Simulation summary

| Crystal | Symmetry | Case | Functional | Remark | Result | experiment |
|---|---|---|---|---|---|---|
| ZnMgO2 | #156 | neutral Zn vacancy defect (Vac(Zn)), 36-atom simulation cell | PBE | - | net spin magnetization integrated over the cell 2 Bohr magnetons; largest on-site spin moment 0.265 Bohr magnetons | - |
| orthorhombic vanadia | #59 | - | PBEsol | - | unit-cell edge length a 3.540 angstrom; b-axis lattice constant 11.53 angstrom; c 4.333 angstrom; volumetric mass density 3.414 g/cm^3; average distance from each atom to its closest neighbor 1.692 angstrom; smallest interatomic separation 1.583 angstrom | a = 11.51, c = 4.37 Å (single crystal, on the paper's own axes), density 3.36 g/cm³ (293 K) |
| Al2Ga3InN6 | #6 | neutral Ga vacancy defect (Vac(Ga)) (site 1 of 3), 24-atom simulation cell | PBEsol | - | calculated energy gap between occupied and unoccupied states 0.000 eV | - |
| Li2ZnCdAs2 | P-4m2 | - | PBE+D3(BJ)+U | - | atomic volume 18 A^3/atom | - |
| Sn2S3Te | P3m1 | Bi substituting for Te, 1 in 4 | PBE+D3(BJ) | - | unit-cell edge length a 3.719 angstrom; c 12.45 angstrom; average bond length at the dopant site (3 nearest neighbors) 3.031 angstrom; ΔV_atom/V_atom 2.173 % | - |
| GeSnSTe | #38 | sheet, 2 monolayers | r2SCAN+rVV10 | doubtful | ionization potential (IP) 4.4 eV | - |
| Co | Fm-3m | - | LDA | - | magnetic moment per atom 1.6 μ_B/atom | saturation moment per atom 1.7 μB (fcc, bulk phase value) |
| tantalum(IV) selenide | - | sheet | PBEsol | doubtful | density of states within about 0.4 eV of the Fermi energy 0.638 states/eV per atom | - |
| MoReS4 | Cm | sheet, 1 layer | PBE+D3(BJ) | - | cleavage energy Ecl 0.6 J m⁻² | - |
| AlGa2ScO6 | #146 | Hg on the Al site (Hg(Al)), 1 in every 4 substituted | PBE | - | unit-cell edge length a 5.149 angstrom; c 13.90 angstrom; average bond length at the dopant site (6 nearest neighbors) 2.298 angstrom; ΔV_atom/V_atom 4.583 % | - |
| SnHfTe2Se2 | #5 | - | r2SCAN | - | atomic volume 37 A^3/atom | - |
| CsLaNF | R3m | (11-20) surface, 7.7 Å film | r2SCAN | - | conduction band minimum below the vacuum level 0.9 eV | - |